DFT results

NbO4Rb3 in I-42m, no. 121 (+1.5% biaxial strain in the (100) plane) was studied in DFT (r2SCAN), where its electron band mass equals 0.58 m0.
SeSnTeZn in P63mc, no. 186 was studied in DFT-LDA, where its electron band mass equals 0.08 m0.
Within r²SCAN+rVV10, ordered In0.25Ga0.75P in P3m1, no. 156 is found to have a D_calc of 4.349 g/cm³, an average distance from each atom to its closest neighbor of 2.377 angstrom, an a-axis lattice constant of 3.906 angstrom, a c of 12.94 angstrom and an average nearest-neighbor distance at the 4-coordinate Ga site of 2.377 angstrom.
AgAuGa2La in P4/nmm, no. 129 was studied in rVV10+U, where its D(E) averaged from about 0.2 eV below to about 0.2 eV above EF equals 0.640 states/eV per atom.